Simulation summary

Compound  Symmetry  Method  Remark  Computed onset above band gap [eV]  Onset of direct absorption at 10 per μm [eV]  Direct absorption at 589 nm [per μm]  Efficiency of an ideal solar cell 0.5 μm thick by direct absorption [%]
Sr₂SnSe₃F₂  Pnma  r²SCAN shifted to the HSE06 gap  -  0.04  3.49  0.00  12.1
Na₃LiRu₂O₆  C2/m  r²SCAN shifted to the HSE06 gap  -  0.05  2.16  0.00  18.9
IrAt₃  C2/m  r²SCAN shifted to the HSE06 gap+SOC  -  0.24  1.52  31  25.1
Li₄Ba₂SrP₄  Immm  r²SCAN shifted to the HSE06 gap  -  0.69  2.93  5.1  17.9
TmAgHfS₄  Imma  r²SCAN shifted to the HSE06 gap  4f levels left out  0.27  3.30  2.2  20.5
Pb2OsF8  P-1  r²SCAN+rVV10 shifted to the HSE06 gap  -  0.01  5.19  0.00  3.7
Ca₃InN₃  P6₃/m  r²SCAN shifted to the HSE06 gap  -  0.49  2.51  5.7  16.8
Rb₂PbTh₂Te₆  C2/m  r²SCAN+rVV10 shifted to the HSE06 gap  -  0.26  2.87  0.00  7.6
BiSAt  P2₁/m  r²SCAN shifted to the HSE06 gap+SOC  -  0.32  1.19  22  11.1
Rb₂ReO₄  C2/m  r²SCAN shifted to the HSE06 gap  -  0.27  4.91  0.00  6.9
Sr2VS4  Pnn2  r²SCAN+rVV10 shifted to the HSE06 gap  -  0.01  1.82  13  25.9
BiSb₃Te₆  P2₁/m  r²SCAN shifted to the HSE06 gap+SOC  -  0.21  0.86  63  2.3
RhRuTaO₆  P4₂nm  r²SCAN shifted to the HSE06 gap  -  0.07  1.88  41  24.7
CsRbNaBi  P6₃mc  r²SCAN+rVV10 shifted to the HSE06 gap  -  0.27  1.76  30  11.4
Sr2Mg2Bi3  C2/m  r²SCAN+rVV10 shifted to the HSE06 gap  -  0.36  1.42  14  11.1
double perovskite Ca2FeOsO6  P21/c  r²SCAN+U shifted to the HSE06 gap  -  0.34  2.73  0.00  9.8
Lu₃RuO₇  Amm2  r²SCAN shifted to the HSE06 gap  -  0.06  2.94  0.00  12.5
YPaS₄  C2/m  r²SCAN+rVV10 shifted to the HSE06 gap  -  0.33  3.22  0.00  6.8
Y4TeSe5  C2/m  r²SCAN+rVV10 shifted to the HSE06 gap  -  1.53  3.20  0.36  10.9
EuLuAgTe₃  Cmcm  r²SCAN+rVV10 shifted to the HSE06 gap  -  0.26  3.25  4.4  25.2
SrAcCuO₄  Cmcm  r²SCAN shifted to the HSE06 gap  -  0.02  2.25  4.3  23.2
Mg₂PuIrO₈  Cmmm  r²SCAN shifted to the HSE06 gap  -  0.03  1.34  15  27.2
OsICl₆  C2/m  r²SCAN+rVV10 shifted to the HSE06 gap  -  0.24  1.91  21  24.5
Li3Sm2TmSe6  C2/m  r²SCAN shifted to the HSE06 gap  4f levels left out  1.09  3.44  0.00  1.5